According to GGA-PBE, cubic PbNdZnTaO6 (space group #216) has a formation energy from the elements of -2.2 eV/atom.

At the GGA-PBEsol level, cubic BaB6 (space group #221) shows a min. optical phonon freq. at Γ (imag. as negative) of 184.8 cm⁻¹.